First-principles data

BCl<sub>3</sub> on an initially clean (110) surface of IrO<sub>2</sub>, coverage 0.83 per nm², reacted: split into BCl2 (on Ir and O) and Cl (on Ir), 1 B-Cl bond opened
functional: vdW-DF2
remark: the same calculation in r2SCAN+rVV10 missed its lab check; the thin slab distorts; other products may be lower
E<sub>ads</sub> for reactive adsorption from the gas phase (negative if exothermic): -3.13 eV

fifth transition state in the aqueous cleavage of the Si-N bond of Si(NHSiH3)(NH2)2-NH2 (a cluster model of silicon nitride) by two HF, 3 further explicit waters, etchant at 1 mol/L, its parts already together, associative path; at this point: Si-N breaks
functional: B3LYP-D4/C-PCM
length of the Si–N bond to the leaving group: 2.778 Å
magnitude of the imaginary frequency ν‡: 147 cm⁻¹

O atom in an interstitial position near the boundary between orthorhombic Hf<sub>0.5</sub>Zr<sub>0.5</sub>O<sub>2</sub>(100) and amorphous SiO<sub>2</sub>, 0.4 Å into the orthorhombic Hf0.5Zr0.5O2 from interface 2, bonded to 1 Hf + 1 Si + 1 Zr at charge +2, bonded to 1 Hf + 1 Si + 1 Zr at charge -2
functional: HSE06
remark: one site in one model; the defect moves or rebonds away from this site
total spin magnetisation in charge state 0: 0.00 μ_B
shortest bond length of the O atom, to Si, charge state 0: 1.674 Å
IAO-based partial atomic charge on O at total charge 0: -0.84 e

bulk AlAs (F-43m) in which 3.12% of the aluminum sites are occupied by beryllium (impurity density 6.8×10²⁰ cm⁻³), periodically doped with neutral impurities, r2SCAN cell parameters from before doping, excluding SOC
functional: LAK on r²SCAN geometries
remark: the same calculation in HSE06 missed its lab check
theoretical change in E<sub>g</sub> with doping (host-like valence edge to host-like conduction edge): -0.022 eV

monoclinic ZrO<sub>2</sub> (P2<sub>1</sub>/c), S<sub>O</sub> defect, charge +3, spin 1/2, on the O site with 3 Zr at a mean 2.09 Å, about C1 symmetry, nucleus: S with 1 O at 1.64 Å and 4 Zr at 2.52 to 3.09 Å, part of the defect and with the most spin
functional: HSE06
remark: this charge is never the stable one
net unpaired spin inside the atomic Voronoi polyhedron: 0.541 electrons
s contribution to the site's PAW-sphere spin magnetisation: 0.026 electrons
local p-channel spin population (PAW-sphere projection): 0.351 electrons
d contribution to the site's PAW-sphere spin magnetisation: 0.008 electrons

amorphous mixed oxide of indium, gallium and zinc in the atomic proportions 2:1:3, O atom (bonded to 4 Zn; 2.61 Å from the defect) at an O vacancy holding one H (charge -1; as H on metal; the missing O was bonded to 1 In and 3 Zn; nearest metals In at 1.6 Å, Zn at 2.0 Å, Zn at 2.0 Å, Zn at 2.2 Å and Zn at 3.1 Å)
functional: r2SCAN
remark: not checked against measurements; a learned potential made the glass; it may ionize in a larger cell; metals trap two of the electrons, and in HSE06 such forms are almost never as stable as charge +1; without the cell's charged background, about 0.2 eV higher per unit of positive charge; with the core hole its sign may differ
initial-state ΔBE(O 1s) vs. the O mean in the defect-free film: -0.16 eV
O 1s BE shift (initial state only, same atom, defective minus pristine): -0.01 eV

(111) surface of CaF<sub>2</sub>, ligand transfer F* + SiCl2(CH3)2 → Cl* + SiFCl(CH3)2, which hands Cl to a top Ca atom (originally bonded to 7 F), 1.52 nm² surface cell
functional: RPBE//r²SCAN+rVV10
remark: r2SCAN+rVV10 missed its lab check on barriers; a lower path may exist
activation energy from the adsorbed state: 0.86 eV
saddle-point energy relative to the separated reactants: 1.21 eV
reverse barrier from an intermediate: 1.58 eV
overall barrier including desorption (largest rise from any state to a later one): 1.21 eV

corundum-type Ga<sub>2</sub>O<sub>3</sub>, As<sub>O</sub> defect, 1E20 defects/cm3 of charge +5, As shifted off its lattice site (interstitial-like, adjacent vacancy), no phonon scattering by carriers, single-mode RTA, 300 K
functional: HSE06 (partly with r²SCAN force constants) + T-matrix and Boltzmann transport
remark: the same calculation in r2SCAN missed its lab check on dopants that give free carriers; the defect's scattering is probably a little low; rough, as a distortion around the defect is nearly unstable
frequency below which phonons carry 50% of the heat: 2.8 THz
phonon mean free path at 50% cumulative thermal conductivity: 17 nm